Crystal; Case; Theory; Remark; Result
gaseous CoOI; name: iodooxocobalt; ωB97M-V//ωB97X-D3(BJ); spin-contaminated; ΔE_relax (cation, neutral geometry → rearranged cation geometry) -0.69 eV
gaseous GeF4(OMe2); name: (dimethyl ether)tetrafluorogermanium; ωB97M-V//ωB97X-D3(BJ); -; energy change on geometry relaxation after vertical ionization of the neutral (cation breaks into loosely associated fragments) -1.53 eV
gaseous SnCl2(OH); name: dichloro(hydroxo)tin; ωB97M-V//ωB97X-D3(BJ); -; "ΔE for cation relaxation from the neutral equilibrium structure -1.02 eV; ΔE_relax (anion, neutral geometry → anion geometry) -0.85 eV"
gaseous GeMeCl2; name: dichloro(methyl)germanium; ωB97M-V//ωB97X-D3(BJ); -; "ΔE for cation relaxation from the neutral equilibrium structure -1.14 eV; ΔE_relax (anion, neutral geometry → anion geometry) -0.88 eV"
gaseous AlMe2(nBu); name: butyldimethylaluminium; ωB97M-V//ωB97X-D3(BJ); -; ΔE for cation relaxation from the neutral equilibrium structure -0.87 eV
gaseous MnBr2; name: manganese dibromide; ωB97M-V//ωB97X-D3(BJ); spin-contaminated; ΔE for cation relaxation from the neutral equilibrium structure -0.22 eV
gaseous PHBr2; name: dibromophosphine; ωB97M-V//ωB97X-D3(BJ); -; "ΔE for cation relaxation from the neutral equilibrium structure -0.47 eV; ΔE_relax (anion, neutral geometry → anion geometry) -1.49 eV"
gaseous AuO; name: gold monoxide; ωB97M-V//ωB97X-D3(BJ); -; "ΔE for cation relaxation from the neutral equilibrium structure 0.00 eV; ΔE_relax (anion, neutral geometry → anion geometry) -0.04 eV"
gaseous PtCp(OH); name: (cyclopentadienyl)(hydroxo)platinum; ωB97M-V//ωB97X-D3(BJ); -; "ΔE for cation relaxation from the neutral equilibrium structure -0.81 eV; energy change on anion relaxation after vertical electron attachment (with structural rearrangement) -0.58 eV"
gaseous SeO3; name: selenium trioxide; ωB97M-V//ωB97X-D3(BJ); -; "ΔE for cation relaxation from the neutral equilibrium structure -0.49 eV; ΔE_relax (anion, neutral geometry → anion geometry) -1.76 eV"
gaseous TaO(OMe)2; name: dimethoxooxotantalum; ωB97M-V//ωB97X-D3(BJ); -; "ΔE for cation relaxation from the neutral equilibrium structure -0.47 eV; ΔE_relax (anion, neutral geometry → anion geometry) -0.10 eV"
gaseous THF; name: tetrahydrofuran; ωB97M-V//ωB97X-D3(BJ); -; ΔE for cation relaxation from the neutral equilibrium structure -0.14 eV
gaseous TiF2(NH3); name: amminedifluorotitanium; ωB97M-V//ωB97X-D3(BJ); -; ΔE for cation relaxation from the neutral equilibrium structure -0.29 eV
gaseous SnCl4(OH2); name: aquatetrachlorotin; ωB97M-V//ωB97X-D3(BJ); -; "ΔE for cation relaxation from the neutral equilibrium structure -1.09 eV; adiabatic minus vertical energy of the anion (relaxed anion is a loose complex of fragments) -1.36 eV"
gaseous AlMe(iPr); name: isopropyl(methyl)aluminium; ωB97M-V//ωB97X-D3(BJ); -; "ΔE for cation relaxation from the neutral equilibrium structure -0.82 eV; ΔE_relax (anion, neutral geometry → anion geometry) -0.27 eV"
gaseous FNO2; name: nitryl fluoride; ωB97M-V//ωB97X-D3(BJ); -; energy change on geometry relaxation after vertical ionization of the neutral (cation breaks into loosely associated fragments) -1.60 eV